Simulation summary

Within PBEsol, oxygen diffusion along the Σ11 (113)[1-10] symmetric tilt grain boundary in face-centered cubic rhodium (remark: the same calculation in r2SCAN missed its lab check) is found to have a solute segregation energy from the preferred site in bulk rhodium (negative for binding) of -0.71 eV.